Computed values

amorphous InGaZnO4 of low density (5.24 g/cm³), O atom (bonded to 1 In, 2 Ga and 1 Zn at 1.90 to 2.27 Å), defect-free, quenched sample 6
functional: HSE06 on r²SCAN geometries
remark: such values missed their lab check; a learned potential made the glass
electric quadrupole coupling constant C_Q of the O-17 nucleus: -3.44 MHz